LuGaO<sub>3</sub> (P6<sub>3</sub>/mmc) (ε<sub>biax</sub> = +1% in the (0001) plane) was studied in DFT (PBEsol), where its unit-cell parameter a equals 3.452 angstrom, its cell length c equals 11.43 angstrom, its crystal density equals 8.242 g/cm^3, its average nearest-neighbour interatomic distance equals 1.978 angstrom, its shortest bond length from O to its first coordination sphere equals 1.895 angstrom and its longest O bond length in the first coordination shell equals 1.993 angstrom. Measurements on unstrained LuGaO3 (phase not stated) find a density of 8.8 g/cm³.
LiMg<sub>2</sub> (P-3m1) (uniaxial [11-20] strain of +0.75%) was studied in DFT (PBEsol), where its mean transverse normal strain equals -0.213 %.
Within WC, KMgBi (P4/nmm) is found to have a volume of 33.1 Å³/atom.
Within PBE0@PBE, HgZn3S2Se2 (Amm2) (+2% biaxial strain in the (010) plane, other dimensions held) is found to have a computed bandgap energy of 2.36 eV.
MnFeCo<sub>6</sub> (P4/mmm) was studied in DFT (PBE) (remark: doubtful), where its electronic DOS in a window of about ±0.2 eV centered on the Fermi energy equals 1.426 states/eV per atom, its near-E<sub>F</sub> spin polarization equals -21.55 % and its max. atomic spin moment m<sub>s</sub> equals 2.541 Bohr magnetons.
Within PBE+U, ZnMnF<sub>5</sub> (C2/c) is found to have a max. atomic spin moment m<sub>s</sub> of 3.830 Bohr magnetons.
Within DFT (PBE), Zr10Al3As3 (P-62m) is found to have a formation energy from the elements of -0.71 eV/atom.
Within DFT (PBEsol), Hf<sub>2</sub>N (P4<sub>2</sub>/mnm) ((110) biaxial strain, ε<sub>∥</sub> = +2.4%, ε<sub>⊥</sub> = 0) is found to have an average nearest-neighbour interatomic distance of 2.237 angstrom, a shortest bond length from N to its first coordination sphere of 2.217 angstrom and a longest N bond length in the first coordination shell of 2.275 angstrom.
BaSrHfNbO<sub>6</sub> (F-43m) was studied in PW91 (remark: doubtful: it includes the strain energy of another functional's geometry), where its formation energy from the elements equals -3.31 eV/atom.
HfTiTaN3 (P-3m1) was studied in PET-OMAD-S (machine-learned potential), where its softest optical mode frequency at q = 0 (negative if unstable) equals 70.22 1/cm.
GaAl<sub>2</sub>N<sub>3</sub> (C222) was studied in r2SCAN meta-GGA, where its unit-cell parameter a equals 4.415 angstrom, its b equals 13.24 angstrom, its cell length c equals 4.409 angstrom, its crystal density equals 4.270 g/cm^3, its average nearest-neighbour interatomic distance equals 1.900 angstrom and its shortest bond length from Ga to its first coordination sphere equals 1.950 angstrom.
Within RPBE, YPdTlO4 (I4mm) (remark: doubtful) is found to have an electronic DOS in a window of about ±0.2 eV centered on the Fermi energy of 0.107 states/eV per atom.
cubic SrSnO<sub>3</sub> (8 GPa) was studied in r2SCAN meta-GGA, where its unit-cell parameter a equals 4.009 angstrom, its crystal density equals 6.556 g/cm^3, its average nearest-neighbour interatomic distance equals 2.170 angstrom, its shortest bond length from Sn to its first coordination sphere equals 2.004 angstrom, its longest Sn bond length in the first coordination shell equals 2.004 angstrom and its ΔV/V<sub>0</sub> equals -4.239 %. Experiment gives SrSnO3 (orthorhombic, Pnma) at ambient pressure a density of 6.56 g/cm³ (powder, X-ray density).
Within r²SCAN+D3(BJ), NbW<sub>2</sub>MoS<sub>8</sub> (Pmm2) (ε<sub>biax</sub> = +1% in the (010) plane) is found to have a volume of 18.5 Å³/atom.
ordered In<sub>0.2</sub>Ga<sub>0.8</sub>As (I-4m2) was studied in PET-OMAD-S+D3(BJ) (machine-learned potential), where its volume equals 23.0 Å³/atom.
CdSnS<sub>2</sub> (R3m) was studied in DFT-LDA, where its softest optical mode frequency at q = 0 (negative if unstable) equals 42.46 1/cm.
Within r2SCAN meta-GGA, a free-standing 2D crystal of GeSb<sub>2</sub>Se<sub>4</sub> (uniaxial strain of -1% in the sheet plane, transverse to the shortest primitive vector) (remark: doubtful) is found to have a valence band maximum below the vacuum level of 4.93 eV.
Within HSE06 hybrid DFT, Ga<sub>2</sub>AlAs<sub>2</sub>Sb (I-4m2) (ε<sub>biax</sub> = +0.5% in the (001) plane) is found to have a computed minimum direct energy gap of 0.930 eV.
Within DFT (PBE), Si<sub>5</sub>Ge<sub>2</sub>CSn<sub>2</sub> (Imm2) (3 GPa) is found to have a density of states at the Fermi level of 0.122 states/eV per atom.
Within rSCAN, CaMn<sub>2</sub>As<sub>2</sub> (P-3m1) (ε<sub>biax</sub> = -1% in the (0001) plane) is found to have a max. atomic spin moment m<sub>s</sub> of 3.998 Bohr magnetons.
Within PET-MAD-S 1.6 (machine-learned potential), In<sub>3</sub>AlPAs<sub>3</sub> (P3m1) is found to have a formation energy from the elements of -0.42 eV/atom.
Rb<sub>4</sub>Cd<sub>2</sub>CS<sub>2</sub> (P4/mmm) (1.5 GPa) was studied in DFT (PBE), where its electronic DOS in a window of about ±0.2 eV centered on the Fermi energy equals 0.554 states/eV per atom.
HgCd3S2Se2 (P3m1) (+3% biaxial strain in the (0001) plane) was studied in Stillinger-Weber (force field), where its volume equals 27.4 Å³/atom.
GeSi5 (I-4m2) (-1.5% biaxial strain in the (001) plane) was studied in HSE06@PBE, where its computed minimum direct energy gap equals 1.270 eV.